Crystal; Method; Density [g/cm³]; Energy above competing phases [meV/atom]; Cohesive energy [eV/atom]; States at Fermi level [per eV per atom]
laitakarite (Bi4Se3); DFT-PBE; 7.99; 7; 2.84; 0.086